Calculated properties

formula & symmetry & case & theory & result & experimental value \\
\hline
iron disilicide & P42/mnm, tetragonal & - & GW (G0W0@HSE06) & calculated smallest valence-to-conduction band gap at the same k-point 1.527 eV & FeSi2 (β, Cmce): smallest direct gap = 0.87 eV (298 K, optical measurements) \\
Ca2AuAs & R3m & - & HSE06 & calculated smallest valence-to-conduction band gap at the same k-point 1.021 eV & - \\
LiPbIrH6 & F-43m, cubic & - & LC-ωPBE & calculated smallest valence-to-conduction band gap at the same k-point 7.468 eV & - \\
TaRhSn & F-43m & +4.5% biaxial strain in the (001) plane & PBE0 & calculated smallest valence-to-conduction band gap at the same k-point 2.174 eV & - \\
Mg2CdZnO4 & P4mm, tetragonal & biaxial ε∥ = -1.5%, (001) plane & HSE06 & calculated smallest valence-to-conduction band gap at the same k-point 3.357 eV & - \\
V2MoO8 & Cmm2 & -2% uniaxial strain along [001] & CAM-B3LYP & calculated smallest valence-to-conduction band gap at the same k-point 5.576 eV & - \\
BaCaAg2As2 & P-3m1 & +1% biaxial strain in the (11-20) plane & revPBE0+SOC & calculated smallest valence-to-conduction band gap at the same k-point 0.967 eV; elastic strain energy 1.500 meV per atom; mean biaxial stress (tension positive) 0.919 GPa & - \\
LaAuSe2 & C2/m, monoclinic & - & optB86b-vdW & calculated smallest valence-to-conduction band gap at the same k-point 1.131 eV & - \\